Q: What does r2SCAN give for ScMgIrPt (F-43m, No. 216)?
A: The net magnetic moment is 0.00 μB per atom.

Task: estimate the a symmetry test for polarity (on r²SCAN+D4's structure) result for BiSeBr (Pnma).
Answer: ideal switching field 0.0 MV/cm

Task: estimate the the Wannier-Mott model (on r²SCAN's masses and permittivity) result for Ca3Sn4Te7 (R-3m, No. 166).
Answer: radius of the exciton by the Wannier-Mott model 58.9 Å and binding energy of the exciton by the Wannier-Mott model 0.009 eV

Q: What does r2SCAN give for InS (C2/m, No. 12)?
A: The hole mass in the heaviest direction is 1.60 mₑ, the density-of-states mass of the holes is 1.23 mₑ, the holes' distance to the next band at their edge is 0.75 eV and the holes' least distance to the next band, among the states near their edge is 0.20 eV.

Task: estimate the anisotropic Eliashberg theory in PBEsol result for YRh2B2C (I4/mmm).
Answer: superconducting temperature by anisotropic Eliashberg theory 0.3 K

Task: estimate the r²SCAN+rVV10, for the best-conducting or the mean polarisation result for BaCu2Sb2 (I4/mmm) (remark: above a zero of ε1 at 1.39 eV that is too damped to count).
Answer: energy of the lowest plasmon for the best-conducting or the mean polarisation 12.53 eV

Q: What does r²SCAN+rVV10 give for Cs2TlBeI5 (I4/mcm, No. 140)?
A: The formation energy is -1.17 eV per atom.

Task: estimate the r2SCAN result for Li2IrF (R-3m, No. 166).
Answer: density 8.48 g/cm³ and states at Fermi level 0.33 per eV per atom